Y3HfN4 (space group Cmmm) by r²SCAN+rVV10 => density of states within about 0.2 eV of the Fermi energy 0.136 states/eV per atom
LaPbSbO6 (space group P312), at a pressure of 10 GPa by PBEsol => volume 14 Å³/atom